HSE06 gives IrSr₄O₆ (space group R3̄c, no. 167) a net magnetic moment of 0.09 μB per atom.
r²SCAN predicts that the (0001) surface plane of Fe₄Mn (space group R3̄m, no. 166) (thickness t = 12.1 Å) has a net magnetic moment of 2.88 μB per atom.
HSE06 predicts that the (0001) surface of Fe2Ni7 (space group P-31m) (18.1 Å film) (remark: doubtful: the cells may be in different spin or electronic states, so their differences needn't come from the stated change) has a net magnetic moment of 1.33 μB per atom.
PBEsol predicts that NiZn₂Ba₃O₆ (space group C2, no. 5) has a net magnetic moment of 0.17 μB per atom.
vdW-DF-C09 gives the (0001) surface plane of Fe₃Si (space group P6₃/mmc, no. 194) (thickness t = 8.1 Å) a net magnetic moment of 1.34 μB per atom.
PBEsol predicts that the (112̄0) surface plane of HCoOCl (space group P6₃mc, no. 186) (thickness t = 4.9 Å) has a net magnetic moment of 0.75 μB per atom.
r²SCAN gives the (010) surface plane of VNb₂Se₄ (space group C2/m, no. 12) (thickness t = 3.4 Å) (remark: not the ground state) a net magnetic moment of 0.43 μB per atom.
PBEsol gives the (110) surface plane of MnRbFrF₆ (space group F4̄3m, no. 216) (thickness t = 12.5 Å) a net magnetic moment of 0.33 μB per atom.
PBEsol gives ZnNdAsO (space group P4/nmm, no. 129) a net magnetic moment of 0.75 μB per atom.
PBEsol gives the (110) surface plane of Ni₄CoSc₅ (space group P4/mmm, no. 123) (thickness t = 4.4 Å) a net magnetic moment of 0.00 μB per atom.
LDA gives the (100) surface plane of NpAsTe (space group P4/nmm, no. 129) (thickness t = 10.1 Å) a net magnetic moment of 1.20 μB per atom.
LDA gives the (10-11) surface of U2PN2 (space group P-3m1) (8.7 Å film) a net magnetic moment of 0.37 μB per atom.